DFT results

Crystal	Space group	System	Functional	Remark	Substitution energy [eV]
LaRh3	C2/m	Ir substituting for Rh (site 3 of 3), 1 in 27	HSE06	-	-0.02
BaSbGaS4	No. 11	cadmium at the gallium position (CdGa), 1 in 4	PET-OMat-S (machine-learned potential)	-	1.66
Zr3AlN	No. 63	tantalum at the zirconium position (TaZr) (14-fold site), 1 in 18	PBEsol	-	0.77
rock-salt hafnium carbide	No. 225	palladium at the hafnium position (PdHf), 1 in 16	r²SCAN	-	5.62
pyrochlore indium disilicate	-	lead at the indium position (PbIn), 1 in 8	r2SCAN+rVV10	-	3.22
Fe11Si5	No. 221	gallium at the iron position (GaFe) (next to 8 Fe), 1 in 22	SevenNet-0 (machine-learned potential)	-	0.16
ordered InAs0.375Sb0.625	No. 8	sulfur at the arsenic position (SAs) (site 2 of 3), 1 in 9	optPBE-vdW	doubtful: it includes the strain energy of another functional's geometry	-0.53
GeSiN2O	No. 7	carbon at the nitrogen position (CN) (site 1 of 4), 1 in 16	PET-OMat-S (machine-learned potential)	-	3.11
Y5Ir3	No. 193	tantalum at the yttrium position (TaY) (14-fold site), 1 in 20	BEEF-vdW	doubtful: it includes the strain energy of another functional's geometry	1.02
YCuS2	No. 19	phosphorus at the sulfur position (PS) (site 1 of 2), 1 in 16	HSE06	doubtful: it includes the strain energy of another functional's geometry	2.77
GeS2	Fdd2	Co substituting for Ge (site 1 of 2), 1 in 12	r2SCAN+rVV10	doubtful: it includes the strain energy of another functional's geometry	1.59
MgFe6P4	No. 187	arsenic at the phosphorus position (AsP) (6-fold site), 1 in 12	r²SCAN	-	1.14
Nb6MnAl	No. 200	cobalt at the manganese position (CoMn), 1 in 4	HSE06	-	-1.33
BaAu3Ge	No. 12	arsenic at the germanium position (AsGe), 1 in 6	PBEsol	-	0.10
CaAuIn2	Cmcm	Na substituting for Ca, 1 in 8	PBEsol	doubtful	1.13
A15 triniobium aluminide	-	tungsten at the aluminum position (WAl), 1 in 8	OFR2	doubtful: it includes the strain energy of another functional's geometry	0.19
ordered Ba0.5Sr0.5RuO3	No. 121	bismuth at the ruthenium position (BiRu), 1 in 6	r²SCAN	-	0.59
rubidium indium molybdate (RbInMo2O8)	No. 164	fluorine at the oxygen position (FO) (1-fold site), 1 in 24	HSE06	doubtful: it includes the strain energy of another functional's geometry	0.11
RhCu2Al3	No. 123	silicon at the aluminum position (SiAl) (next to 6 Al, 4 Cu and 4 Rh), 1 in 12	PBEsol	-	0.77
monoclinic hafnium molybdate	No. 15	vanadium at the molybdenum position, 1 in 8	r²SCAN	-	1.08
pentaniobium trisilicide (Nb5Si3)	No. 193	germanium at the silicon position (GeSi), 1 in 12	r2SCAN+SOC	doubtful: it includes the strain energy of another functional's geometry	0.32
Ba5V5O14	No. 164	lutetium at the barium position (Lu_Ba) (9-fold site), 1 in 5	AM05	doubtful: it includes the strain energy of another functional's geometry	1.29
CaSnF6	No. 225	gallium at the tin position (GaSn), 1 in 4	vdW-DF	doubtful: it includes the strain energy of another functional's geometry	2.29
ordered PbS0.25Se0.75	No. 123	chlorine at the selenium position (ClSe) (site 2 of 2), 1 in 12	PBEsol	-	-0.37
O1-nickel dioxide	No. 164	germanium at the nickel position (GeNi), 1 in 9	HSE06+D3(BJ)	doubtful: it includes the strain energy of another functional's geometry	-3.05
Ag6GeSO8	I41/amd	Pb substituting for Ag (4-fold site), 1 in 12	SevenNet-0+D3(BJ) (machine-learned potential)	-	-1.76
ordered Cd0.4Zn0.6O	No. 44	gallium at the cadmium position (GaCd), 1 in 6	MACE-MPA-0 (machine-learned potential)	-	-1.70
PbB2ZrO6	R-3	Bi substituting for Pb, 1 in 7	TM	doubtful: it includes the strain energy of another functional's geometry	2.56
RaS2	C2/c	Se substituting for S, 1 in 16	HSE06	-	0.10
Zr2CoZn	P4/mmm	In substituting for Zn, 1 in 8	r²SCAN	-	0.02
ilmenite-type zinc metastannate	No. 148	molybdenum at the zinc position (MoZn), 1 in 8	r²SCAN	-	1.46
scheelite-type LuVO4	I41/a	Ag substituting for Lu, 1 in 8	r2SCAN+D3(BJ)-ATM	-	12.11